Computed values

formula, symmetry, system, functional, remark, result
PtPd6Ag2, "C2/m, No. 12", "(100)-oriented surface, slab thickness = 12.4 Å", r²SCAN, -, surface energy 1.5 J/m²
metacinnabar (HgS), -, "As-on-Hg substitution (As_Hg), on 1 of 27 sublattice sites", HSE06, doubtful: it includes the strain energy of another functional's geometry, substitution energy 1.6 eV
TaRu3B, "Pm-3m, No. 221", "neutral Ta antisite on the Ru site (Ta_Ru), supercell size: 35 atoms", r2SCAN+rVV10, -, density of states within about 0.4 eV of the Fermi level 0.393 states/eV per atom
Sc4RuIr3, "I4/mmm, No. 139", "neutral Ru antisite on the Ir site (Ru_Ir) (site 2 of 2), 32-site supercell, all Δμ = 0 relative to the elemental phases", HSE06, doubtful: it includes the strain energy of another functional's geometry, formation energy 1.0 eV
HfSnSe4, P21/m, -, MACE-MPA-0+D3(BJ) (machine-learned potential), -, volume 25 Å³ per atom
Sc2CoAl8, P4/mmm, "neutral Al interstitial, 33-atom cell, from the pure elements", MACE-MPA-0 (machine-learned potential), -, formation energy 0.9 eV
CdIn2SnAs2P2, "Fmm2, No. 42", -, r²SCAN, -, bulk modulus 61 GPa
TiRhP, "P-62m, No. 189", "(10-10)-oriented surface, slab thickness = 10.8 Å", MS-PBEl, doubtful: it includes the strain energy of another functional's geometry, surface energy 2.3 J/m²
Pd2B, "Pnnm, No. 58", "Cu-on-Pd substitution (Cu_Pd), on 1 of 16 sublattice sites", PBEsol, -, density of states within about 0.4 eV of the Fermi level 0.262 states/eV per atom
Pb5SnS3Se3, "P3m1, No. 156", -, r²SCAN, -, lattice constant a 4.276 Å; lattice constant c 20.98 Å
PdPt3Ge2, Pmc21, "neutral Pt vacancy (site 3 of 3), 24-atom cell, from the pure elements", r2SCAN+SOC, doubtful: it includes the strain energy of another functional's geometry, formation energy 0.3 eV
Mo4Rh5Zn, "P4/mmm, No. 123", "(101)-oriented surface, slab thickness = 5.4 Å", PBEsol, -, surface energy 2.9 J/m²
CoPt2Pd, R-3m, "(11-20) surface, 4.1 Å film", r²SCAN, -, work function 4.7 eV
Cd2ZnS2Te, "Imm2, No. 44", -, Stillinger-Weber (force field), -, volume 26 Å³ per atom
ordered Mg0.25Cd0.75S, "P-43m, No. 215", -, PBEsol, -, elastic Debye temperature 237.0 K
MnAu5Cu6, "Immm, No. 71", -, PBEsol, -, volume 14 Å³ per atom